Compound; Space group; Method; Remark; ΔEf [eV/atom]; measured
rhombohedral ordered GaP0.8Sb0.2; R3m; DFT-r2SCAN; -; -0.41; -
monoclinic CoAlSi (cobalt aluminum silicide); P21/m; SevenNet-0 (machine-learned potential); -; -0.54; -
trigonal Al3BP3Sb; P3m1; DFT-r2SCAN; -; -0.20; -
tetragonal Fe-Ni-Cu compound FeNiCu2; P4mm; DFT-HSE06; -; -0.01; -
monoclinic WYMgCaO6; Cm; r2SCAN+D3(BJ); -; -2.93; -
GaAl2P3; P31m; PET-MAD-S 1.6 (machine-learned potential); -; -0.66; -
monoclinic calcium dialuminate; C2/c; mBEEF; -; -3.40; formation enthalpy = -3999.1 kJ/mol (298 K)
hexagonal Cu-Zn-In compound CuZnIn2; P63/mmc; DFT-PBEsol; -; 0.09; -
monoclinic Zn4HgSeTe4; Cm; vdW-DF3-opt2; doubtful: it includes the strain energy of another functional's geometry; -0.37; -
AgPbAlTe3; Cm; r2SCAN+rVV10; -; -0.32; -
orthorhombic HgSiSe; Pmn21; SCAN+rVV10; -; 0.07; -
orthorhombic Ti-Pt-Cu compound TiPtCu2; Cmcm; DFT-r2SCAN; -; -0.44; -
InAl5As4Sb2; P3m1; DFT-r2SCAN; -; -0.42; -
tetragonal Ba-Hg compound Ba4Hg; I4/m; DFT-HSE06; -; -0.23; -
orthorhombic LuIn2S4 (lutetium indium sulfide); Imma; DFT-r2SCAN; -; -1.24; -
rhombohedral AGSe; R-3m; DFT-HSE06; -; -0.37; AgGaSe2 (I-42d): formation enthalpy = -239.4 kJ/mol (298 K, EMF)